gas-phase reaction NiI2 + NH3 → NiI(NH2) + HI by ωB97M-V//PBE0-D3(BJ) (remark: not checked against measurements) → reaction enthalpy at 298 K 100.2 kJ/mol, Gibbs energy of reaction at 298 K and 1 bar 95 kJ/mol, Gibbs energy of reaction at 500 K and 1 bar 91 kJ/mol, Gibbs energy of reaction at 700 K and 1 bar 86 kJ/mol
the gas-phase reaction Al(acac)(CH3)2 → Al(CH3)2 + acac, acac: acetylacetonate by RPBE//PBE0-D3(BJ) (remark: not checked against measurements) → reaction enthalpy at 298 K 495.4 kJ/mol
the gas-phase reaction TaEt5 → TaHEt4 + C2H4 by ωB97M-V//PBE0-D3(BJ) (remark: not checked against measurements) → reaction enthalpy at 298 K 103.8 kJ/mol, Gibbs energy of reaction at 298 K and 1 bar 55 kJ/mol, Gibbs energy of reaction at 500 K and 1 bar 22 kJ/mol, Gibbs energy of reaction at 700 K and 1 bar -9 kJ/mol
gas-phase reaction HfCl3 → HfCl2 + Cl by CCSD(T)//PBE0-D3(BJ) (remark: not checked against measurements) → reaction enthalpy at 298 K 487.8 kJ/mol
gas-phase reaction MoO2Br2 + Si(O)(OSiH3)2 → MoO2(OSiBr(OSiH3)2)Br, second reactant: a molecular model of a silanone, which is an Si=O; surface modeled: silica by PBE0-D3(BJ)//ωB97X-D3(BJ) (remark: not checked against measurements) → reaction enthalpy at 298 K -273.0 kJ/mol
gas-phase reaction HfCl4 → HfCl3 + Cl by r²SCAN-D4//PBE0-D3(BJ) (remark: not checked against measurements) → reaction enthalpy at 298 K 505.4 kJ/mol
gas-phase reaction SiI3N(C(CH3)(NCH(CH3)2))(CH(CH3)2) → SiI2N(C(CH3)(NCH(CH3)2))(CH(CH3)2) + I by RPBE//PBE0-D3(BJ) → reaction enthalpy at 298 K 191.2 kJ/mol
the gas-phase reaction MoF6 + cyclo[NHSiH2NHSiH2] → Mo(cyclo[NSiH2NHSiH2])F5 + HF, second reactant: a molecular model of a silazane ring of two Si; surface modeled: silicon nitride by ωB97M-V//ωB97X-D3(BJ) (remark: not checked against measurements; a structure keeps a stray imaginary mode) → reaction enthalpy at 298 K 2.8 kJ/mol, Gibbs energy of reaction at 100 °C and 1 bar 4.9 kJ/mol, Gibbs energy of reaction at 200 °C and 1 bar 6.2 kJ/mol, Gibbs energy of reaction at 300 °C and 1 bar 7.5 kJ/mol, Gibbs energy of reaction at 400 °C and 1 bar 8.9 kJ/mol
gas-phase reaction Y(EtCp)3 + HF → Y(EtCp)2F + EtCpH by PBE0-D3(BJ) (remark: not checked against measurements) → reaction enthalpy at 298 K -47.5 kJ/mol, reaction entropy at 298 K and 1 bar 55 J/(mol K)
the gas-phase reaction Al(iBu)3 → AlH(iBu)2 + Me2C=CH2 by r²SCAN-D4//PBE0-D3(BJ) (remark: not checked against measurements) → reaction enthalpy at 298 K 107.5 kJ/mol
gas-phase reaction SiH3(nPr) → SiH2 + C3H8 by PBE0-D3(BJ) → reaction enthalpy at 298 K 233.1 kJ/mol, reaction entropy at 298 K and 1 bar 148 J/(mol K)
gas-phase reaction MoCp(allyl)(CO)2 + H2 → Mo(allyl)H(CO)2 + CpH by PBE0-D3(BJ) (remark: not checked against measurements) → reaction enthalpy at 298 K 276.5 kJ/mol, reaction entropy at 298 K and 1 bar 80 J/(mol K)
gas-phase abstraction Ru(EtCp)(dmpd) + OH → Ru(cyclo[C(CHCH3)CHCHCHCH])(dmpd) + H2O, dmpd: 2,4-dimethylpentadienyl by r²SCAN-D4//ωB97X-D3(BJ) (remark: the same calculation in ωB97M-V missed its lab check on transition metals' reaction enthalpies) → reaction enthalpy at 298 K -127.5 kJ/mol
gas-phase reaction cyclo[C(CH3)CH2CH2CHCHCH] → cyclo[C(CH2)CH2CHCHCHCH] + H2 by ωB97M(2)//PBE0-D3(BJ) (remark: not checked against measurements) → reaction enthalpy at 298 K 122.2 kJ/mol
the gas-phase reaction ZnI2 → ZnI + I by r²SCAN+rVV10//PBE0-D3(BJ) → reaction enthalpy at 298 K 304.7 kJ/mol
protonolysis reaction RhH(CO)4(g) + CH3OH(g) → Rh(CH3O)(CO)4(g) + H2(g) by PW6B95-D3(BJ)//ωB97X-D3(BJ) (remark: the same calculation in ωB97M-V missed its lab check on transition metals' reaction enthalpies) → reaction enthalpy at 298 K 97.2 kJ/mol
exchange reaction NbBr5(g) + AlCl3(g) → NbBr4Cl(g) + AlBrCl2(g) by CCSD(T)//ωB97X-D3(BJ) (remark: not checked against measurements) → reaction enthalpy at 298 K 3.3 kJ/mol
gas-phase reaction ZnF2 → ZnF + F by r²SCAN-D4//PBE0-D3(BJ) → reaction enthalpy at 298 K 494.9 kJ/mol
the gas-phase reaction Ti(OEt)4 + SiH4 → TiH(OEt)3 + SiH3(OEt) by ωB97M-V//PBE0-D3(BJ) (remark: not checked against measurements) → reaction enthalpy at 298 K 56.7 kJ/mol, Gibbs energy of reaction at 298 K and 1 bar 48 kJ/mol, Gibbs energy of reaction at 500 K and 1 bar 39 kJ/mol, Gibbs energy of reaction at 700 K and 1 bar 31 kJ/mol
the gas-phase reaction ZrCpCl3 → ZrCpCl2 + Cl by RPBE//PBE0-D3(BJ) (remark: not checked against measurements) → reaction enthalpy at 298 K 428.8 kJ/mol
protonolysis reaction MoCl4(g) + N2H4(g) → Mo(NH2NH)Cl3(g) + HCl(g) by ωB97M-V//ωB97X-D3(BJ) (remark: this method missed its lab check on transition metals' reaction enthalpies) → reaction enthalpy at 298 K -15.6 kJ/mol, Gibbs energy of reaction at 100 °C and 1 bar -13.4 kJ/mol, Gibbs energy of reaction at 200 °C and 1 bar -13.3 kJ/mol, Gibbs energy of reaction at 300 °C and 1 bar -13.5 kJ/mol, Gibbs energy of reaction at 400 °C and 1 bar -14.0 kJ/mol
gas-phase reaction Hhfac → hfac + H, Hhfac: hexafluoroacetylacetone (enol), hfac: hexafluoroacetylacetonate by rev-vdW-DF2//PBE0-D3(BJ) (remark: not checked against measurements) → reaction enthalpy at 298 K 423.6 kJ/mol
gas-phase reaction W(NtBu)2(NMe2)2 + HF → W(NtBu)2F(NMe2) + HNMe2 by ωB97M(2)//PBE0-D3(BJ) (remark: not checked against measurements) → reaction enthalpy at 298 K -47.0 kJ/mol
addition MoO2I2(g) + N2H4(g) → MoO(NH2NH)(OH)I2(g) by r²SCAN-D4//ωB97X-D3(BJ) (remark: not checked against measurements) → reaction enthalpy at 298 K -49.7 kJ/mol